First-principles data

compound  symmetry  theory  result  experiment
cubic TiRuTe  No. 216  r2SCAN  cell volume per atom 18.9 Å^3/atom  -
K2PbSnO3  R3  r2SCAN  net magnetic moment μ 0.00 μ_B/atom  -
monoclinic CsTa(PO4)2  No. 11  r2SCAN  high-frequency dielectric constant ε_∞ (r2SCAN) 2.81  -
Li2CdSe2  P-4m2  HSE06  computed E_gap 2.50 eV  -
KInMo2O8  P-3m1  HSE06  computed E_g (direct) 5.68 eV  -
BSb  P63mc  HSE06  computed E_g (direct) 2.00 eV; density ρ 6.19 g/cm3; E_compound − E_competing phases 304 meV per atom  -
monoclinic Ag3TeI  No. 7  r2SCAN+rVV10  density ρ 7.32 g/cm3; E_compound − E_competing phases 28 meV per atom; cohesive energy (E_coh) 2.82 eV/atom  -
hexagonal NdPt3Be2  No. 191  r2SCAN+rVV10  current spin polarization P (majority minus minority) 0.0 %; RMS Fermi velocity v_F,rms 8.16 10⁵ m/s; minimum plasma frequency over all directions 4.03 eV; resistivity–MFP product 14.1 10⁻¹⁶ Ω m²; ρ_0λ along the optimal transport axis 8.4 10⁻¹⁶ Ω m²; worst-axis ρλ product 21.4 10⁻¹⁶ Ω m²  -
monoclinic Cs2CaSiO4  No. 11  r2SCAN  net magnetic moment μ 0.00 μ_B/atom  -
BaCu4Se3  Cmcm  PBEsol  net magnetic moment μ 0.00 μ_B/atom  -
rock-salt tin telluride  -  vdW-DF3-opt2  density ρ 6.36 g/cm3; E_compound − E_competing phases -62 meV per atom; DOS(E_F) 0.00 per eV per atom  density = 6.48 g/cm³
r-boron monosulfide  -  HSE06  computed E_g (direct) 4.27 eV  -